DFT results

| crystal | system | theory | remark | result |
|---|---|---|---|---|
| amorphous oxide with a metal composition of In:Ga:Zn = 2:1:3 | O atom (bonded to 1 In, 1 Ga and 2 Zn at 1.88 to 2.20 Å), defect-free, quenched sample 4 | HSE06 on r²SCAN geometries | such values missed their lab check; a learned potential made the glass | quadrupole coupling C_Q of ¹⁷O -3.30 MHz |
| amorphous In-Zn oxide (In:Zn = 2:1) | O atom (bonded to 1 In and 2 Zn; 3.79 Å from the defect) at interstitial H (charge -1; as a hydroxyl; nearest metals Zn at 2.5 Å, Zn at 2.6 Å, In at 2.7 Å, In at 2.8 Å and In at 2.9 Å) | r2SCAN meta-GGA | such values missed their lab check; a learned potential made the glass; metals trap two of the electrons, and in HSE06 such forms are almost never as stable as charge +1; includes a lasting rearrangement of the glass | quadrupole coupling C_Q of ¹⁷O -2.43 MHz; field-gradient asymmetry η 0.23 |
| amorphous InGaO_x (In/Ga = 2/1) | O atom (bonded to 3 In and 1 Ga at 1.98 to 2.32 Å), defect-free, quenched sample 8 | HSE06 on r²SCAN geometries | such values missed their lab check; a learned potential made the glass | quadrupole coupling C_Q of ¹⁷O 3.14 MHz |
| amorphous GaZnO_x (Ga/Zn = 1/5) | O atom (bonded to 4 Zn; 3.96 Å from the defect) at interstitial H (charge -1; as a hydroxyl; nearest metals Ga at 2.4 Å, Zn at 2.6 Å, Zn at 2.7 Å, Zn at 2.8 Å and Zn at 2.8 Å) | r2SCAN meta-GGA | such values missed their lab check; a learned potential made the glass; metals trap two of the electrons, and in HSE06 such forms are almost never as stable as charge +1; includes a lasting rearrangement of the glass | quadrupole coupling C_Q of ¹⁷O 1.84 MHz; field-gradient asymmetry η 0.69 |
| amorphous oxide with a metal composition of In:Ga:Zn = 4:1:1 | O atom (bonded to 2 In and 1 Ga; 3.74 Å from the defect) at an O vacancy (charge 0; the missing O was bonded to 2 In, 1 Ga and 1 Zn; nearest metals Zn at 1.7 Å, Ga at 2.0 Å, In at 2.4 Å, In at 2.6 Å and Ga at 3.2 Å) | r2SCAN meta-GGA | such values missed their lab check; a learned potential made the glass | quadrupole coupling C_Q of ¹⁷O 3.54 MHz; field-gradient asymmetry η 0.41 |
| amorphous GaZnO_x (Ga/Zn = 5/1) | O atom (bonded to 1 Ga and 2 Zn at 1.82 to 2.01 Å), defect-free, quenched sample 6 | HSE06 on r²SCAN geometries | such values missed their lab check; a learned potential made the glass | quadrupole coupling C_Q of ¹⁷O 5.60 MHz |
| amorphous InGaO_x (In/Ga = 1/5) | O atom (bonded to 3 Ga; 3.60 Å from the defect) at an O vacancy holding two H (charge 0; as two H on metals; the missing O was bonded to 1 In and 2 Ga; nearest metals Ga at 2.0 Å, In at 2.0 Å, Ga at 2.4 Å, Ga at 3.0 Å and Ga at 3.2 Å) | r2SCAN meta-GGA | such values missed their lab check; a learned potential made the glass | quadrupole coupling C_Q of ¹⁷O 5.55 MHz; field-gradient asymmetry η 0.65 |
| amorphous oxide with a metal composition of In:Ga:Zn = 1:2:1 | O atom (bonded to 1 Ga and 2 Zn; 2.53 Å from the defect) at interstitial H (charge -1; as H on metal; nearest metals Ga at 1.6 Å, Ga at 1.8 Å, Ga at 2.8 Å, In at 3.0 Å and Ga at 3.2 Å) | r2SCAN meta-GGA | such values missed their lab check; a learned potential made the glass; usually not the lowest form at this charge | quadrupole coupling C_Q of ¹⁷O 5.74 MHz; field-gradient asymmetry η 0.37 |